DFT results

When a BaTe2F10(100) slab (C2/c, #15) is calculated with r²SCAN+rVV10, the VBM depth below vacuum is 7.77 eV.
We ran r²SCAN+rVV10 on an InCoHf2(110) slab (Fm-3m, #225) and found that its specific surface energy is 1.78 J/m².